zinc-blende InP [F-43m], As on In's site, charge +1, spin 1/2, about Td symmetry by r²SCAN on HSE06 geometries -> net spin on all the As atoms 0.06 electrons, net spin on all the In atoms 0.08 electrons, net spin on all the P atoms 0.86 electrons